Simulation summary

CeGeIr in Pnma; r2SCAN; D(E$_{F}$) 1.29 per eV per atom